{"compound": "rock salt AlN with Be on 8.33% of the cation sites and Si on 8.33% of the cation sites", "system": "stress-free, one quasi-random Al40Be4Si4N48 cell", "method": "r²SCAN+rVV10", "remark": "this method missed its lab check", "energy above the wurtzite phase [meV per formula unit]": 370.0}
{"compound": "zinc blende AlN with Ca on 4.17% of the cation sites and Sn on 4.17% of the cation sites", "system": "stress-free, one quasi-random Al44Ca2Sn2N48 cell", "method": "HSE06 on r²SCAN+rVV10 geometries", "remark": "not checked against measurements", "energy above the wurtzite phase [meV per formula unit]": 65.0}
{"compound": "(Li, Ta) co-doped layered hexagonal GaN with 12.5% Li and 12.5% Ta on the cation sites, layers held flat", "system": "fully relaxed, single Ga36Li6Ta6N48 SQS", "method": "PBEsol", "remark": "not checked against measurements", "energy above the wurtzite phase [meV per formula unit]": 183.7}
{"compound": "layered hexagonal ZnO, held flat, with In substituted on 8.33% of cation sites and 4.17% of cation sites left vacant for charge compensation", "system": "fully relaxed, single Zn42In4O48 SQS", "method": "LDA", "remark": "not checked against measurements", "energy above the wurtzite phase [meV per formula unit]": 79.8}
{"compound": "rock salt-type GaN:Mg,Sn (4.17% Mg, 4.17% Sn, relative to all cations)", "system": "fully relaxed, single Ga44Mg2Sn2N48 SQS", "method": "HSE06 on r²SCAN+rVV10 geometries", "remark": "the same calculation in r2SCAN+rVV10 missed its lab check", "energy above the wurtzite phase [meV per formula unit]": 873.5}
{"compound": "hafnium-doped zinc blende Zn0.67Mg0.33O, 4.17% of cation sites, with vacancy compensation on 4.17% of cation sites", "system": "fully relaxed, single Zn28Mg16Hf2O48 SQS", "method": "PBEsol", "remark": "not checked against measurements", "energy above the wurtzite phase [meV per formula unit]": 33.8}
{"compound": "layered hexagonal (held flat) Zn0.67Mg0.33O with uncompensated vacancies on 4.17% of the O sites", "system": "stress-free, one quasi-random Zn32Mg16O46 cell", "method": "PBEsol", "remark": "not checked against measurements", "energy above the wurtzite phase [meV per formula unit]": 64.6}
{"compound": "layered hexagonal (held flat) AlN with C on 4.17% of the anion sites and O on 4.17% of the anion sites", "system": "Al48C2N44O2 periodic cell, no epitaxial constraint, relaxed lattice", "method": "HSE06 on r²SCAN+rVV10 geometries", "remark": "not checked against measurements", "energy above the wurtzite phase [meV per formula unit]": 201.8}
{"compound": "rocksalt Al0.75Sc0.25N co-doped with 4.17% Hf on the cation sublattice and 4.17% C on the anion sublattice", "system": "fully relaxed, single Al34Sc12Hf2C2N46 SQS", "method": "r²SCAN+rVV10", "remark": "this method missed its lab check", "energy above the wurtzite phase [meV per formula unit]": 156.9}
{"compound": "NaCl-type AlN with Sb substituting 4.17% of the cations", "system": "fully relaxed, single Al46Sb2N48 SQS", "method": "PBEsol", "remark": "the same calculation in r2SCAN+rVV10 missed its lab check", "energy above the wurtzite phase [meV per formula unit]": 293.2}
{"compound": "zinc blende GaN co-doped with 25% Zn and 8.33% W on the cation sites", "system": "fully relaxed, single Ga32Zn12W4N48 SQS", "method": "r²SCAN+rVV10", "remark": "not checked against measurements", "energy above the wurtzite phase [meV per formula unit]": -41.7}
{"compound": "zinc blende Zn0.67Mg0.33O with Li on 4.17% of the cation sites and compensating vacancies on 2.08% of the O sites", "system": "stress-free, one quasi-random Zn30Mg16Li2O47 cell", "method": "r²SCAN", "remark": "not checked against measurements", "energy above the wurtzite phase [meV per formula unit]": 33.8}
{"compound": "layered hexagonal (held flat) AlN with Mg on 12.5% of the cation sites and Hf on 12.5% of the cation sites, with the dopants confined to every second basal plane", "system": "Al36Mg6Hf6N48 periodic cell, no epitaxial constraint, relaxed lattice", "method": "PBEsol", "remark": "not checked against measurements", "energy above the wurtzite phase [meV per formula unit]": 107.2}
{"compound": "zinc blende GaN co-doped with 8.33% Be and 8.33% Hf on the cation sites", "system": "fully relaxed, single Ga40Be4Hf4N48 SQS", "method": "r²SCAN+rVV10", "remark": "not checked against measurements", "energy above the wurtzite phase [meV per formula unit]": 7.0}
{"compound": "zinc blende AlN with Be on 25% of the cation sites and Ge on 25% of the cation sites", "system": "stress-free, one quasi-random Al24Be12Ge12N48 cell", "method": "r²SCAN", "remark": "not checked against measurements", "energy above the wurtzite phase [meV per formula unit]": 15.6}
{"compound": "AlN, layered hexagonal, buckling suppressed by constraint, Fe dopant on 8.33% of cation sites", "system": "fully relaxed, single Al44Fe4N48 SQS", "method": "PBEsol", "remark": "not checked against measurements", "energy above the wurtzite phase [meV per formula unit]": 160.2}